1. YSc₃Ir₂ [Pmc2₁, #26]: r²SCAN average partial charge on yttrium by Bader partitioning 1.57 e, average partial charge on scandium by Bader partitioning 1.46 e, average partial charge on iridium by Bader partitioning -2.98 e
2. La₄Rh₂Pd [I-42d, #122]: r²SCAN average partial charge on lanthanum by Bader partitioning 1.25 e, average partial charge on rhodium by Bader partitioning -1.74 e, average partial charge on palladium by Bader partitioning -1.51 e